Calculated properties

## hydroxylated (111) surface of MgO with a bridging OH coverage of 13.1 nm⁻², Mg atom (in HMgO; bonded to O, and to 3 O of the surface) of the adsorbed product of the step O-Mg(C5H5)* + H2O → O-Mg(OH)* + CpH (earlier: MgCp2 binds at O-H and loses Cp as CpH), at a coverage of 1.09/nm²
PBEsol ΔSCF on r²SCAN+rVV10 geometries results
remark: not checked against measurements; the product may have lower forms
core-level Mg 2p3/2 binding-energy shift (relative to Mg bonded to 10 C in gaseous MgCp2): -4.26 eV

## α-cristobalite SiO2(101) with 4.9 single silanols per nm², Mg atom (bonded to 10 C, and to O of the surface) of intact adsorbed Mg(EtCp)2, coverage 0.61 per nm²
r²SCAN ΔSCF on r²SCAN+rVV10 geometries results
remark: not checked against measurements
core-level Mg 2p3/2 binding-energy shift (relative to Mg bonded to 10 C in gaseous Mg(EtCp)2): -0.29 eV
initial-state part of the Mg 2p3/2 shift (relative to Mg bonded to 10 C in gaseous Mg(EtCp)2): 0.16 eV
final-state (screening) part of the Mg 2p3/2 shift (relative to Mg bonded to 10 C in gaseous Mg(EtCp)2): -0.45 eV

## bare Si(100), with buckled dimers (p(2×2)), Mg atom (bonded to 4 C, and to 2 Si of the surface) of intact adsorbed MgCp2, coverage 0.85 per nm²
r²SCAN ΔSCF on r²SCAN+rVV10 geometries results
remark: not checked against measurements; partly dissociated, with a bond stretched by over 18%
core-level Mg 2p3/2 binding-energy shift (relative to Mg bonded to 10 C in gaseous MgCp2): -0.53 eV
initial-state part of the Mg 2p3/2 shift (relative to Mg bonded to 10 C in gaseous MgCp2): 1.97 eV
final-state (screening) part of the Mg 2p3/2 shift (relative to Mg bonded to 10 C in gaseous MgCp2): -2.50 eV